{"formula": "bare Mo(110)", "case": "one impact of a neutral 25 eV Ne atom, incident along the normal, on a line that passes 0.87 Å from Mo at the top and 0.84 Å from Mo 2.1 Å below the top, slab at 0 K", "xc": "r2SCAN molecular dynamics", "remark": "not checked against measurements; one trajectory, not a mean", "number of the slab's bonds left broken": 0.00}
{"formula": "the gas-phase ligand exchange In(C2H5)2F + Zn(C2H5)2 → In(C2H5)3 + Zn(C2H5)F", "xc": "ωB97M-V//ωB97X-D3(BJ)", "remark": "not checked against measurements; the saddle lies below the separated products; part of the path wasn't followed, so the barrier may be higher", "transition-state enthalpy at 298 K (relative to the separated reactants, singlet path) [kJ/mol]": -59.7}